First-principles data

cubic SbRh$_3$ (Pm$\bar{3}$m) by LDA -> volume 14.8 Å3/atom
orthorhombic BaSr$_3$SbBr$_5$ (Imm2), (010)-plane biaxial strain: -0.8% by BEEF-vdW -> volume 39.0 Å3/atom
tetragonal V$_3$ZnCu (I4mm) by PET-OMat-S (machine-learned potential) -> volume 13.4 Å3/atom
tetragonal W$_2$Al (I4/mcm) by PET-MAD-S 1.6 (machine-learned potential) -> volume 15.3 Å3/atom